{"formula": "(100) Ca2MgRh2 surface", "sg": "P4/mbm, #127", "case": "film thickness 13.9 Å", "xc": "r²SCAN+rVV10", "remark": "doubtful: it includes the strain energy of another functional's geometry", "γ_surf [J m-2]": 1.29}
{"formula": "Y2Sc5AlN8", "sg": "C2/m, #12", "xc": "LDA", "theoretical HOMO-LUMO gap [eV]": 0.100}
{"formula": "(0001) Pt3Te8 surface", "sg": "R-3, #148", "case": "film thickness 3.6 Å", "xc": "HISS", "remark": "doubtful", "theoretical band gap [eV]": 0.39}
{"formula": "Ti2CAs", "sg": "P63/mmc", "xc": "r²SCAN", "D(E) averaged from about 0.4 eV below to about 0.4 eV above E_F [states/eV per atom]": 0.545}
{"formula": "V5MnFe4", "sg": "P4/mmm", "case": "(110) surface, 8.0 Å film", "xc": "r²SCAN", "remark": "doubtful", "D(E) averaged from about 0.2 eV below to about 0.2 eV above E_F [states/eV per atom]": 0.806, "DOS spin polarization near E_F [%]": -18.45, "maximum spin magnetic moment on a single atom [μB]": 3.500}
{"formula": "ThCo", "case": "(001)-oriented slab, thickness ~8 Å, Ru replacing the outermost Co atoms", "xc": "GGA-PBEsol", "D(E) averaged from about 0.2 eV below to about 0.2 eV above E_F [states/eV per atom]": 0.858}
{"formula": "B2 CoGa", "case": "Re(Co), sublattice concentration 1/16", "xc": "MS2", "remark": "doubtful: it includes the strain energy of another functional's geometry", "substitutional energy [eV]": 1.14}
{"formula": "(100) BeZn3S4 surface", "sg": "I-42m, #121", "case": "film thickness 10.5 Å", "xc": "HSE", "electron affinity [eV]": 4.71}
{"formula": "(100) Pd7AlGe2 surface", "sg": "I4/mmm, #139", "case": "film thickness 8.0 Å", "xc": "HSE", "D(E) averaged from about 0.2 eV below to about 0.2 eV above E_F [states/eV per atom]": 0.269}
{"formula": "LaIrSiN", "sg": "P4/nmm, #129", "case": "Pb(Ir), sublattice concentration 1/8", "xc": "rev-vdW-DF2", "remark": "doubtful: it includes the strain energy of another functional's geometry", "substitutional energy [eV]": 5.12}
{"formula": "TiCo2Al", "sg": "Imm2, #44", "xc": "GGA-PBEsol", "a-axis lattice constant [angstrom]": 3.105, "b-axis lattice constant [angstrom]": 3.780, "cell parameter along the c axis [angstrom]": 8.230, "calculated density [g cm⁻³]": 6.625, "nearest-neighbor distance averaged over all atoms [angstrom]": 2.446, "smallest interatomic separation [angstrom]": 2.446}
{"formula": "HfZrTi2S4Se4", "sg": "C2/m, #12", "xc": "r²SCAN+D3(BJ)", "avg. distance from Hf to its 6 NNs [angstrom]": 2.631, "avg. distance from Zr to its 6 NNs [angstrom]": 2.652}
{"formula": "In2AlP3", "sg": "P3m1", "xc": "r²SCAN0", "theoretical largest gap near E_F [eV]": 2.925, "theoretical HOMO-LUMO gap [eV]": 2.925}
{"formula": "Ca4IrO6", "sg": "R-3c, #167", "case": "Mn(Ir), sublattice concentration 1/4", "xc": "r²SCAN+rVV10", "substitutional energy [eV]": -4.01}
{"formula": "ScCo4Au", "sg": "F-43m, #216", "case": "Zn(Au), sublattice concentration 1/4", "xc": "r²SCAN", "a-axis lattice constant [angstrom]": 6.819, "mean dopant-site bond length (CN = 16) [angstrom]": 2.845, "volume change per atom [%]": -0.766}
{"formula": "YSc5P6", "sg": "C2/m", "case": "(010) surface, 16.9 Å film", "xc": "PET-MAD-S 1.6 (machine-learned potential)", "γ_surf [J m-2]": 1.70}